Simulation summary

[r2SCAN+rVV10] bare C54-TiSi2(001), reaction MoO2Cl2 → MoOCl* + O* + Cl* (in which further bonds part too), 1.57 nm² cell (remark: other bonds change too; the slab has a lower form): Mo–O separation at the saddle point for the bond that breaks = 2.81 angstrom, lower bound on the imaginary frequency of the transition state = 102 cm⁻¹, ZPE correction to ETS (reference: separated reactants) = 0.02 eV
[r2SCAN+rVV10] amorphous SiO2 film surface with an areal OH density of 4.1/nm², reaction Mo(CO)6 → Mo(CO)5* + CO, 1.45 nm² cell (remark: one patch of a glass that a learned potential made; the slab has a lower form): Mo–O separation at the saddle point for the bond that forms = 2.88 angstrom, Mo–C separation at the saddle point for the bond that breaks = 3.02 angstrom, lower bound on the imaginary frequency of the transition state = 85 cm⁻¹, ZPE correction to ETS (reference: separated reactants) = -0.01 eV